Simulation summary

According to SOGGA, SrCd2F6 in P-31m has a C33 of 55.74 GPa, a C44 of 30.82 GPa, a largest normal-mode wavenumber at the simulation cell's Brillouin-zone center of 405.7 cm^-1, a Poisson's ratio ν_H in the Hill approximation of 0.360, a v_L (polycrystal) of 4.235 km s⁻¹ and a transverse wave speed c_T in a polycrystalline solid of 1.979 km s⁻¹.